DFT results

Compound & Symmetry & Case & Method & Remark & Result \\
\hline
PdInSn & F-43m, #216 & - & r2SCAN & - & density of states within about 0.2 eV of the Fermi level 0.332 states/eV per atom; mean Fermi velocity 10.84 10⁵ m/s \\
CaRu2SiGe & I4mm, #107 & - & PBEsol & - & density of states within about 0.2 eV of the Fermi level 0.413 states/eV per atom; shear modulus (Hill average) 61.43 GPa; Young's modulus (Hill average) 158.0 GPa; elastic constant C11 214.4 GPa; elastic constant C12 81.98 GPa; elastic constant C13 88.73 GPa \\
AgGe2SiP4 & Fmm2, #42 & - & PBEsol & - & density of states within about 0.2 eV of the Fermi level 0.180 states/eV per atom; shear modulus (Hill average) 35.22 GPa; Young's modulus (Hill average) 91.30 GPa; Poisson's ratio (Hill average) 0.296; longitudinal speed of sound in a polycrystal 5.377 km/s; transverse speed of sound in a polycrystal 2.894 km/s \\
Ti6InBi & P-6m2, #187 & - & SCAN+rVV10 & - & density of states within about 0.2 eV of the Fermi level 1.112 states/eV per atom \\
MgZn4 & I4/m, #87 & on the lattice of MgAl4 & LDA & - & density of states within about 0.2 eV of the Fermi level 0.361 states/eV per atom \\
Sc2SiTe & R-3m, #166 & +1% biaxial strain in the (10-10) plane & HSE03+SOC & - & density of states within about 0.2 eV of the Fermi level 0.133 states/eV per atom; energy relative to the unstrained cell 1.915 meV/atom; mean in-plane stress, positive in tension 1.318 GPa \\
CaAg & Cmcm & on the lattice of YAg & HSE06 & - & density of states within about 0.2 eV of the Fermi level 0.473 states/eV per atom; mean Fermi velocity 6.762 10⁵ m/s \\
TaIrAuNi & I-4m2, #119 & - & BEEF-vdW & - & density of states within about 0.2 eV of the Fermi level 0.466 states/eV per atom; mean Fermi velocity 4.278 10⁵ m/s \\
HfRuVN3 & Imm2, #44 & - & HSE06 & doubtful: a missing or small moment may come from starting with too little spin, or none & density of states within about 0.2 eV of the Fermi level 0.185 states/eV per atom \\
B11 TiAg & - & - & revTPSS & - & density of states within about 0.2 eV of the Fermi level 0.463 states/eV per atom \\
W2SiGe3 & C2, #5 & - & WC & - & density of states within about 0.2 eV of the Fermi level 0.420 states/eV per atom \\
Rb2InBi & Cmcm, #63 & on the lattice of Rb2AuBi & r2SCAN & - & density of states within about 0.2 eV of the Fermi level 0.982 states/eV per atom \\